Simulation summary

formula & system & functional & remark & lg(D / cm² s⁻¹) at 100 °C, Fermi level at E$_C$, with trapping at charge 0 & lg(D / cm² s⁻¹) at 200 °C, Fermi level at E$_C$, with trapping at charge 0 & lg(D / cm² s⁻¹) at 300 °C, Fermi level at E$_C$, with trapping at charge 0 & lg(D / cm² s⁻¹) at 400 °C, Fermi level at E$_C$, with trapping at charge 0 \\
\hline
V_O in a-InGaZnO$_4$ (cooling rate 3 K/ps) & 168-atom model no. 7 & DD-PBE0 + transition-state theory with r2SCAN prefactors & a learned potential made the glass; not checked against measurements & -34.3 & -27.3 & -22.7 & -19.4 \\